First-principles data

hybrid DFT (HSE06) gives rhombohedral Gd<sub>3</sub>GaO<sub>6</sub> (R3, rhombohedral) a polycrystalline longitudinal elastic wave velocity v<sub>l</sub> of 5.350 km s⁻¹, a polycrystalline transverse sound velocity of 2.738 km s⁻¹ and a Θ<sub>D</sub> (elastic) of 382.9 K.